Task: estimate the r2SCAN+D4 result for hexagonal Al2GaSe3 in #193.
Answer: shear modulus 17 GPa and modulus of elasticity in tension 43 GPa